Computed values

formula	space group	case	theory	ionization energy [eV]
Cd2Mn3O8(100) slab	C2/m	outermost layer Cd, subsurface 4 O, from the bulk band edges	r²SCAN+U	5.09